DFT results

Cd$_{3}$SnS$_{4}$ (space group No. 123) by HISS → volume per atom 21.1 A^3/atom
VHgBr4 (space group #12) by DFT-LDA (remark: not the ground state; doubtful: it includes the strain energy of another functional's geometry) → ΔH$_{f}$ -0.85 eV per atom